DFT results

Calculations on ordered MgS₀.₂₅Se₀.₇₅ (Amm2, No. 38) (ε_biax = +3.6% in the (001) plane, all other strains zero) with GLLB-SC yield a mean electron mass of 0.25 m_e.
With GLLB-SC, we obtain for CdBH₅ (C2/c, No. 15) (-1.5% biaxial strain parallel to (001)) a mean electron mass of 0.64 m_e.
Calculations on CdGa₂S₂Se₂ (P1, No. 1) with r2SCAN+rVV10 yield a mean electron mass of 0.20 m_e.
Calculations on C₁₄H₂₄Pb₂ (C2/m, No. 12) with HISS (remark: doubtful) yield a mean electron mass of 2.42 m_e.
Calculations on C4H4AlI3N2 (P-1) (on the lattice of C4H4GaI3N2) with HSE06+D3(BJ) (remark: doubtful) yield a mean electron mass of 4.70 m_e.
With r2SCAN, we obtain for Ba₂SrI₆ (P6̄2m, No. 189) a mean electron mass of 0.52 m_e.
Calculations on C₂₂H₈S₆ (P1̄, No. 2) (under an applied pressure of 1 GPa) with rVV10 (remark: doubtful: two programs disagree under rVV10) yield a mean electron mass of 7.52 m_e.
Calculations on Sc₂Si₄O₁₁ (P1̄, No. 2) with rev-vdW-DF2 yield a mean electron mass of 1.24 m_e.
Calculations on Pb₅CdSeTe₅ (P3m1, No. 156) (-0.8% biaxial strain parallel to (0001)) with GLLB-SC yield a mean electron mass of 0.22 m_e.
Calculations on C₅H₅NO₃S (P2₁/c, No. 14) with r2SCAN+rVV10 yield a mean electron mass of 2.11 m_e.
Calculations on Mn₃MoO₆ (R3̄, No. 148) with TASK yield a mean electron mass of 0.97 m_e.
With rVV10, we obtain for C₆H₁₀INO₂ (P1̄, No. 2) (under an applied pressure of 4 GPa) (remark: doubtful) a mean electron mass of 3.04 m_e.
Calculations on Na2Se (Pn-3m) with AM05 yield a mean electron mass of 0.31 m_e.
With TM, we obtain for Ar (Fm3̄m, No. 225) (under an applied pressure of 4.5 GPa) a mean electron mass of 0.49 m_e. As measured, Ar (solid, Fm-3m) at ambient pressure has an electron mass of 0.5 m_e (from Wannier series of Xe impurity, impurity exciton spectra).
Calculations on Cd₂GeSiN₄ (I4̄2m, No. 121) (-1.5% biaxial strain parallel to (001)) with r2SCAN yield a mean electron mass of 0.18 m_e.
Calculations on TiRuAl₂ (F4̄3m, No. 216) (+0.75% biaxial strain parallel to (111)) with GLLB-SC (remark: doubtful) yield a mean electron mass of 0.48 m_e.